Task: estimate the transition-state theory on r²SCAN+rVV10 result for an isolated Ir adatom at a close-packed step edge of W(110) (remark: this method missed its lab check on barriers; the slab's magnetism may be an artefact).
Answer: rate per path of hopping along the step's foot (25 °C) 0.43 s⁻¹, rate per path of hopping along the step's foot (100 °C) 150 s⁻¹ and rate per path of hopping along the step's foot (250 °C) 120000 s⁻¹

Task: estimate the r²SCAN+rVV10 result for the added Hf atom (originally bonded to 6 F) carrying 1 OCH3 (the surface has 1 F fewer) on HfF4(100) with one added HfF4 unit (1.52 nm² cell).
Answer: Bader charge of the Hf atom 2.85 e, total Bader charge of the ligands -0.54 e, outward displacement of the Hf atom -0.38 Å, length of the Hf atom's shortest bond to the surface 2.00 Å and number of the Hf atom's remaining bonds to the surface 5

Q: What does r²SCAN ΔSCF on r²SCAN+rVV10 geometries give for a Cl atom (in Cl3Si; bonded to Si; one of 2 alike) of reacted SiHCl3 (split into Cl3Si (on Pt) and H (on Pt)) on bare Pt(111) (coverage 0.94 per nm²) (remark: its lab check passed, but had no case like this; other products may be lower)?
A: The core-level Cl 2p3/2 binding energy (from the Fermi level, calibrated to one measured line) is 198.80 eV.

Task: estimate the r²SCAN with semicore states result for an O atom (bonded to 1 Ga and 3 Zn at 1.85 to 2.11 Å) in Ga-Zn-O in the amorphous phase (Ga:Zn at. ratio 1:1) (quenched, defect-free, sample ID 6) (remark: such values missed their lab check; a learned potential made the glass).
Answer: quadrupole coupling C_Q of ¹⁷O 3.03 MHz

Q: What does r²SCAN with a full core hole give for the mean spectrum of 8 random O atoms in amorphous In2O3 (defect-free, quenched sample 6, 1 eV broadening, energy scale calibrated to ZnO's measured peak) (remark: not checked against measurements; a learned potential made the glass)?
A: The peak cross-section of the O K-edge absorption (1st of 2 peaks) is 1.13 Mb and the peak cross-section of the O K-edge absorption (2nd of 2 peaks) is 0.68 Mb.

Task: estimate the r²SCAN on r²SCAN+rVV10 geometries result for a free-standing (0001) film of 7 cation layers cut from α (corundum, R-3c) Al2O3 (indexed on a 4.8 × 4.8 × 13.0 Å cell, 2×2 cell, bare, doped with 1 Sc for Al per 78 Å² cell, dopants in the outermost cation layer) (remark: not checked against measurements).
Answer: solution energy (taking up bixbyite Sc2O3 and giving off corundum) 0.465 eV per Sc and change on doping in the vacuum-level step (face near the dopants minus far face) -0.93 eV

Task: estimate the DFT (r2SCAN) result for cleavage along a (100) plane doped with V at Ti sites in titanium mononitride (TiN) (Fm-3m, no. 225) (2.79 V/nm² (1 per 4 in-plane primitive cells), charge-neutral cell, cleaved between planes 2.12 Å apart, Ti and N in the outermost layer of both faces) (remark: not checked against measurements).
Answer: change in the relaxed work of separation per V atom (its segregation energy from the crystal to the new surface, negative if it embrittles) 0.14 eV, relative change in the relaxed work of separation (from the pure crystal's) 2.1 % and relaxed work of separation (both faces together) 3.02 J/m²

Task: estimate the HSE06 on r²SCAN+rVV10 geometries result for antipolar orthorhombic (Pbca) Hf0.5Zr0.5O2 with La on 3.12% of the cation sites, Gd on 3.12% of the cation sites and compensating vacancies on 1.56% of the O sites (stress-free, one quasi-random Hf15Zr15LaGdO63 cell) (remark: not checked against measurements; 4f levels left out).
Answer: highest filled level relative to the polar Pca21 phase's (aligned at the anions) -0.09 eV and lowest empty level relative to the polar Pca21 phase's (aligned at the anions) 0.26 eV

Task: estimate the HSE06 on r²SCAN geometries result for an O atom (bonded to 1 Ga and 2 Zn; 3.22 Å from the defect) at an O vacancy (charge +2; the missing O was bonded to 1 Ga and 2 Zn; nearest metals Zn at 2.4 Å, Ga at 2.4 Å, Zn at 3.0 Å, Zn at 3.2 Å and Zn at 3.5 Å) in amorphous Ga-Zn oxide (Ga:Zn = 1:2) (remark: such values missed their lab check; a learned potential made the glass).
Answer: quadrupole coupling C_Q of ¹⁷O 5.30 MHz

Q: What does ωB97M-V//ωB97X-D3(BJ) give for the homogeneous gas-phase protolytic reaction between Al(CH3)I2 and HI producing AlI3 and CH4?
A: The Eckart tunneling factor at the highest transition state (100 °C) is 1.6, the Eckart tunneling factor at the highest transition state (200 °C) is 1.3, the Eckart tunneling factor at the highest transition state (300 °C) is 1.2 and the Eckart tunneling factor at the highest transition state (400 °C) is 1.1.

Task: estimate the r²SCAN + harmonic transition-state theory result for a Si dangling bond (backed by three O) near the interface of SiO2 on Si0.5Ge0.5(001) strained to Si (3.6 Å into the amorphous SiO2 from interface 2, total charge 0, reaction: Si-H → bare Si + H on a nearby anion) (remark: one path at one site in one model; only H's modes are counted; no tunnelling; the same calculation in HSE06 missed its lab check).
Answer: kinetic isotope effect on the forward rate, hydrogen over deuterium (at 125 °C) 2.1, kinetic isotope effect on the forward rate, hydrogen over deuterium (at 400 °C) 1.7, kinetic isotope effect on the reverse rate, hydrogen over deuterium (at 125 °C) 3.8 and kinetic isotope effect on the reverse rate, hydrogen over deuterium (at 400 °C) 2.4

Task: estimate the optB88-vdW//rev-vdW-DF2 result for the reaction Al(CH3CH(CH2)CH3)2(acac)* → Al(CH3CH(CH2)CH3)(acac)* + CH3CH(CH2)CH3* on Al/Ru-terminated RuAl(110) (acac: acetylacetonate) (remark: the same calculation in rev-vdW-DF2 missed its lab check).
Answer: activation barrier from the adsorbed reactant 0.65 eV and energy of the transition state relative to the gas-phase reactant -1.77 eV